CGaTaTi [P3̄m1, no. 164] / HSE06 / lowest optical phonon at the zone centre (negative if imaginary): 79.59 cm⁻¹
AsGaInP [P3m1, no. 156] / r²SCAN / density: 4.971 g/cm³ / mean distance to the nearest neighbour: 2.438 Å / lattice constant a: 4.080 Å / lattice constant c: 6.729 Å / mean distance from the As site to its 4 nearest neighbours: 2.528 Å
HgS₃SeZn₃ [Amm2, no. 38] / r²SCAN / volume: 21.8 Å³/atom
Ga₄GeNi₄Si [C2/m, no. 12] / HSE06 / density of states within about 0.4 eV of the Fermi level: 0.208 states/eV per atom / energy of mixing from Ni2Ga2Ge and Ni2Ga2Si in the P-3m1 structure: 0.755 meV/atom